DFT results

crystal  symmetry  case  functional  remark  result
alpha-Al2O3  R-3c  C on Al's site next to La on Al's site, charge 0, C1 symmetry  DFT-r2SCAN  -  average C–O bond length over 2 bonds to the defect C 1.337 Å; net μ_spin 1 Bohr magnetons
wurtzite ZnO(0001) with a bridging hydroxyl coverage of 5.6 OH/nm²  -  reaction O-H* + Ta(NMe2)5 → O-Ta(NMe2)4* + HNMe2 (first ligand exchange), 1.08 nm² cell  transition-state theory on HSE06-D3(BJ)//r2SCAN+rVV10  r2SCAN+rVV10 missed its lab check on barriers; the polar slab has an unscreened field; the products lie above the transition state  log10 of the surface reaction rate constant in s⁻¹, starting from the adsorbed state, at 100 °C 9.5; log10 of the surface reaction rate constant in s⁻¹, starting from the adsorbed state, at 200 °C 10.1; log10 of the surface reaction rate constant in s⁻¹, starting from the adsorbed state, at 300 °C 10.6; log10 of the surface reaction rate constant in s⁻¹, starting from the adsorbed state, at 400 °C 10.8
α-quartz SiO2  P3221  C on O's site next to P on Si's site, net spin 1 μB at charge 0 and 0 μB at charge -1  HISS  such values missed their lab check  spectral width of the emission at T = 0 K (e⁻ capture, initial q = 0) 0.68 eV; PL band width W(0 K) for hole capture by the -1 state 0.69 eV
(-111)-oriented monoclinic ZrO2 after surface hydroxylation (4.5 × 10¹⁴ OH/cm² in bridging sites)  -  N atom (in C4H13HfN2O; bonded to 2 C and Hf, and to Zr of the surface) of the adsorbed product of the step O-Hf(NMe2)3* + H2O → O-Hf(NMe2)2(OH)* + HNMe2 (earlier: Hf(NMe2)4 binds at O-H and loses NMe2 as HNMe2), coverage 0.75 per nm²  HSE06 ΔSCF on r2SCAN+rVV10 geometries  not checked against measurements; the product may have lower forms  N 1s ΔBE (ref.: N bound to 2 C and 1 Hf in gaseous Hf[N(CH3)2]4) -0.25 eV
aqueous cleavage of the Si-O bond of Si(OH)2-O in the ring Si(OH)2O(SiH2O)2 (a cluster model of strained SiO2) by HF2⁻ with NH4⁺  -  3 further explicit waters, etchant at 1 mol/L, its parts already together, associative path  r2SCAN-D4/SMD//B3LYP-D4  this method missed its lab check; the change with temperature is unreliable  log10 of the pseudo-first-order Eyring rate constant per bond in s⁻¹ at 80 °C and 1 mol/L preassociated etchant 5.0
one Ar atom on free-standing monolayer h-BN with a 16-atom hole (four rings, fused as in pyrene) whose 10 rim atoms each carry one H  -  the relaxed defect's two sides differ, and one is called the upper  RPBE-D3(0) on r2SCAN+rVV10 geometries  r2SCAN+rVV10 missed its lab check on the few such cases measured  adsorption energy (in its physisorption well on the way in from above, negative if bound) -0.125 eV
antiferrodistortive SrTiO3  -  substitutional Os impurity at the Ti site, charge +1, spin 3/2, about C1 symmetry, nucleus: O with 2 Ti at 1.87 to 2.04 Å and 2 Sr at 2.69 to 2.70 Å, 4.3 Å from the atom with the most spin  DFT-HSE06  some of the distortion may be the host's own  ¹⁷O A-tensor eigenvalue of smallest magnitude 0.11 MHz; oxygen-17 hyperfine interaction tensor eigenvalue with the middle absolute value 0.12 MHz; ¹⁷O A-tensor eigenvalue of largest magnitude -1.28 MHz; core spin-polarisation contribution to A_iso(¹⁷O) 0.29 MHz
a-InGaO (In:Ga = 1:5)  -  O atom (neighbours Ga at 1.96 Å (which has 4 O), Ga at 1.98 Å (5 O), Ga at 2.07 Å (6 O), In at 2.28 Å (5 O); 2.75 Å from the defect) at an O vacancy holding one H (charge 0; as H on metal; the missing O was bonded to 3 Ga; nearest metals Ga at 1.8 Å, Ga at 2.1 Å, Ga at 2.1 Å, In at 3.2 Å and Ga at 3.4 Å)  LAK on r2SCAN geometries  a learned potential made the glass; it may ionize in a larger cell; this form is never the stable one in HSE06  site-projected s spin magnetisation (PAW sphere) 0.006 electrons; np↑ − np↓ within the atomic PAW sphere 0.038 electrons